Calculated properties

When TiCpCl3 adsorbed on Si-terminated C54-TiSi2(111) precovered with 17.6 Ti per nm² (1.36 nm² of surface per periodic cell) is calculated with rev-vdW-DF2 (remark: this method missed its lab check on clean surfaces; the program warned about an electronic state; an adsorbed state may be short-lived; it may split as it lands; it binds differently on the clean surface), the change in adsorption energy from the clean surface (positive if weaker) is -3.99 eV.

We ran LAK on r2SCAN geometries on an O atom (neighbours Ga at 1.88 Å (which has 3 O), Ga at 1.88 Å (5 O), In at 2.13 Å (5 O); 3.28 Å from the defect) at an O vacancy holding one H (charge 0; as H on metal; the missing O was bonded to 2 Ga and 1 Zn; nearest metals Ga at 2.0 Å, Zn at 2.0 Å, Ga at 2.1 Å, Ga at 3.4 Å and Zn at 3.9 Å) in amorphous In-Ga-Zn oxide (In:Ga:Zn = 1:3:2) (remark: a learned potential made the glass; this form is never the stable one in HSE06) and found that its net s spin on the atom (in its PAW sphere) is 0.008 electrons and its net p spin on the atom (in its PAW sphere) is 0.046 electrons.

When the band of the Si-F stretch of F bonded to Si (the higher in wavenumber of 2 such; one mode per cell) at the reacting site before the step F* + SiF3* → SiF4 (earlier: SiF4 dissociates at its bond to F) on clean Ru(0001) (cell covering 1.0 square nanometres) is calculated with r2SCAN+rVV10 (remark: such values missed their lab check in r2SCAN+rVV10), the harmonic wavenumber is 912 cm-1.

We ran r2SCAN on an O atom (bonded to 4 In; 3.41 Å from the defect) at an O vacancy (charge 0; the missing O was bonded to 2 In and 1 Ga; nearest metals In at 1.6 Å, Ga at 1.7 Å, In at 2.2 Å, In at 3.1 Å and Zn at 3.5 Å) in amorphous mixed oxide of indium, gallium and zinc in the atomic proportions 3:1:1 (remark: not checked against measurements; a learned potential made the glass; with the core hole its sign may differ) and found that its initial-state O 1s binding-energy shift (relative to its element's mean in the defect-free film) is -0.01 eV and its initial-state O 1s binding-energy shift (relative to the same atom without the defect) is -0.13 eV.

When an isolated Sn adatom at a close-packed step edge of Nb(110) is calculated with transition-state theory on PBEsol (remark: the same calculation in r2SCAN+rVV10 missed its lab check on barriers; the prefactor is assumed, and may be tenfold off), the rate per path of descending the step by exchange (25 °C) is 1700 s⁻¹, the rate per path of descending the step by exchange (100 °C) is 110000 s⁻¹, the rate per path of descending the step by exchange (250 °C) is 1.2e+07 s⁻¹ and the rate per path of descending the step by exchange (400 °C) is 1.6e+08 s⁻¹.

When the reaction Si-Si + H2S → Si-SH + H-Si of one molecule with one Si-Si bond in a-Si:H (10% H, H$_{12}$Si$_{108}$ cell) (one Si–Si bond (2.39 Å) chosen for a low-lying TS, with 4 Si around the attacked atom and 4 Si around the leaving atom, whose other bonds lie at 94°, 120° and 124° to it) is calculated with r2SCAN+rVV10 (remark: a learned potential made the glass; some cells of the glass have a lower form), the zero-point correction to the energy of the molecule beside the bond before it reacts (relative to the free gas and the empty glass) is 0.06 eV and the zero-point correction to the reaction energy (from the free gas and the empty glass) is 0.05 eV.

When Al(CH$_3$)$_3$ adsorbed on an aluminum-terminated RuAl(100) slab precovered with 13.0 fluorine atoms per nm² (1.07 nm² of surface per periodic cell) is calculated with rev-vdW-DF2 (remark: the surface itself rearranges; the layer rearranges into a higher form than its reference, and a lower one may exist), the net Bader charge on the adsorbate is 0.17 e, the work function change on adsorption is -1.57 eV and the highest harmonic wavenumber of the adsorbate is 3044 cm-1.

We ran r2SCAN on Be migration by the vacancy mechanism in Ti2CN (I41/amd) (an ordered alloy, on Ti's site, paired with a vacancy of Ti) (remark: not checked against measurements) and found that its solute-vacancy binding energy (positive if they attract) is 0.07 eV.

We ran r2SCAN on the H interstitial paired with substitutional Al on the La site in hexagonal La$_2$O$_3$ (P$\bar{3}$m1) (charge +1, C1 but nearly Cs symmetry, local vibrational mode: the 6th highest of 7) and found that its share of the mode's kinetic energy (on the defect's Al) is 0.25, its share of the mode's kinetic energy (on an O 1.79 Å from the defect's Al, the higher in share of 2 such) is 0.20, its share of the mode's kinetic energy (on an O 1.79 Å from the defect's Al, the lower in share of 2 such) is 0.20, its share of the mode's kinetic energy (on an O 1.80 Å from the defect's Al, the higher in share of 2 such) is 0.10, its share of the mode's kinetic energy (on the defect's H) is 0.09 and its share of the mode's kinetic energy (on an O 1.80 Å from the defect's Al, the lower in share of 2 such) is 0.07.

We ran r2SCAN on r2SCAN+rVV10 geometries on the reaction Se-Se + HF → Se-F + H-Se of one molecule with one Se-Se bond in amorphous phase of As$_2$Se$_3$ (lowest among the bonds of this kind examined) (remark: barely checked against measurements; a learned potential made the glass; probably about 0.2 eV too low, to judge by coupled cluster on molecules; the attacked bond doesn't fully break; a higher saddle may lie on the way) and found that its transition-state energy (relative to the free gas and the empty glass) is 1.63 eV.

We ran r2SCAN on the N interstitial in VSi$_2$ (P6$_2$22) (NH$_3$ and H$_2$ partial pressures of 1 bar each, compound formation neglected) (remark: not checked against measurements) and found that its log10 of the solubility in N atoms per host atom (100 °C) is -31.9, its log10 of the solubility in N atoms per host atom (400 °C) is -17.3 and its log10 of the solubility in N atoms per host atom (800 °C) is -10.3.

When gaseous [LiF]2 (name: lithium fluoride dimer) is calculated with binary-encounter-Bethe (BEB) theory on G0W0 levels//ωB97X-D3(BJ) (remark: not checked against measurements), the total electron-impact ionization cross section at 15 eV is 0.474 Å², the total electron-impact ionization cross section at 20 eV is 1.62 Å², the total electron-impact ionization cross section at 30 eV is 3.19 Å², the total electron-impact ionization cross section at 50 eV is 4.68 Å², the total electron-impact ionization cross section at 70 eV is 5.25 Å² and the total electron-impact ionization cross section at 100 eV is 5.45 Å².

When the reaction AlH(CH3)2* → Al(CH3)2* + H* on Al/Rh-terminated RhAl(110) precovered with 11.9 F per nm² (1.01 nm² cell) is calculated with optB88-vdW//rev-vdW-DF2 (remark: this method puts whole depositions too far uphill; the surface itself rearranges; an adsorbed state may be short-lived; it may split as it lands; the layer rearranges into a lower form than its reference; the layer has a lower arrangement that the search missed; may include a further rebuilding of the surface), the reaction energy (each species adsorbed separately) is -0.50 eV.

We ran r2SCAN on a Ga atom (bonded to 4 O and 1 H; to 4 O without the defect; 1.82 Å from the defect) at an O vacancy holding two H (charge 0; as two H on metals; the missing O was bonded to 3 Ga; nearest metals Ga at 1.7 Å, Ga at 1.9 Å, Ga at 2.1 Å, Zn at 2.9 Å and Ga at 3.0 Å) in a-Ga-Zn-O (cation ratio Ga:Zn = 5:1) (remark: not checked against measurements; a learned potential made the glass; with the core hole its sign may differ) and found that its initial-state Ga 1s binding-energy shift (relative to its element's mean in the defect-free film) is -0.15 eV and its initial-state Ga 1s binding-energy shift (relative to the same atom without the defect) is -0.21 eV.

We ran PBEsol on the band of the antisymmetric Ga-N stretch of N bonded to three Ga and Hf (mixed with the motion of the slab's own bonds; Ga-N stretch of N bonded to three Ga and Hf; the 2nd highest in wavenumber of 3 such; 2 modes per cell) at the reacting site after the step HfCl4 → HfCl3* + Cl* on bare GaN(10$\bar{1}$0) surface with no adsorbates (cell covering 1.0 square nanometres) (remark: not checked against measurements; the product may have lower forms) and found that its infrared intensity (per cell, field normal to the surface) is 4.8 km/mol.

We ran CCSD(T)//ωB97X-D3(BJ) on the ligand-exchange pathway from WH$_3$Br$_2$ + SiH$_4$ to WH$_4$Br + SiH$_3$Br in the gas phase (remark: not checked against measurements; strong spin-orbit coupling is left out) and found that its reaction enthalpy at 298 K is 81.0 kJ/mol.